Computed values

At the HSE06 ΔSCF on r²SCAN geometries level, the complex formed by antisite phosphorus on the indium sublattice and antisite phosphorus on the indium sublattice in InP (charge 0, atom: In with 4 P at 2.54 to 2.64 Å, 3.9 Å from the defect) (remark: such values missed their lab check, which had only other elements; one k-point can split like atoms by about 0.3 eV) shows a binding-energy shift of the In 3d photoemission peak from its position in the defect-free material of 0.23 eV.